DFT results

Sr3Ga10GeO20 (C2/m); r²SCAN; number of 4p electrons per germanium atom in filled states 0.9; DOS-weighted average of E − E_VBM over occupied Ge 4p states -4.02 eV; number of 2p electrons per oxygen atom in filled states 5.0; DOS-weighted average of E − E_VBM over occupied O 2p states -2.09 eV
Ni3Cu2Ga (Cmmm); r²SCAN; bulk modulus 191 GPa
Mg3Fe2O7 (Cmc21); HSE; largest sphere-integrated Fe moment magnitude 3.31 μB
C15H26O3S (P1); r2SCAN+rVV10; ratio of bulk modulus to shear modulus 1.86; longitudinal wave velocity 3.91 km/s; S-wave velocity V_S 2.19 km/s; mean sound speed 2.43 km/s; Debye characteristic temperature 364 K; minimum lattice thermal conductivity κ_min 1.2 W m-1 K-1
Zr2TiAuC (P4/mmm); r²SCAN; mean Bader charge on zirconium atoms 1.67 e; mean Bader charge on titanium atoms 1.40 e; mean Bader charge on gold atoms -2.42 e; mean Bader charge on carbon atoms -2.33 e
Cs2KRhI6 (Fm-3m); r2SCAN+rVV10; atomic volume 42 Å³/atom
AgSnP2Se6 (C2); r2SCAN+rVV10; mean Bader charge on silver atoms 0.37 e; mean Bader charge on tin atoms 1.08 e; mean Bader charge on phosphorus atoms 0.43 e; mean Bader charge on selenium atoms -0.38 e
MnN2F2 (C2/m); r2SCAN+rVV10; mean Bader charge on manganese atoms 1.63 e; mean Bader charge on nitrogen atoms 0.00 e; mean Bader charge on fluorine atoms -0.82 e
Ni3CuZn4 (I4/mmm); r²SCAN; number of 3d electrons per nickel atom in filled states 9.1; nickel 3d band centre (filled states only, Fermi level at zero) -1.80 eV; number of 3d electrons per copper atom in filled states 9.8; copper 3d band centre (filled states only, Fermi level at zero) -3.49 eV; number of 3d electrons per zinc atom in filled states 10; zinc 3d band centre (filled states only, Fermi level at zero) -7.58 eV
Zr3PtGa3 (C2/m); r²SCAN; enthalpy of formation -0.8 eV/atom
ScZr6N8 (Fm-3m); r²SCAN; interband imaginary permittivity ε″ at 3 eV 6.9; interband imaginary permittivity ε″ at 5 eV 5.2
Ba2BiSb2 (Immm); r2SCAN+rVV10; ħω_p (intraband, unscreened) 3.69 eV; minimum unscreened plasma energy over polarizations 0.94 eV; energy of the lowest-lying plasmon 10.49 eV; solar absorptance at zero transmittance 54 %; luminous transmittance T_lum for a 10 nm thin film 36 %; hyperbolic spectral bandwidth Δ(ħω) 0.39 eV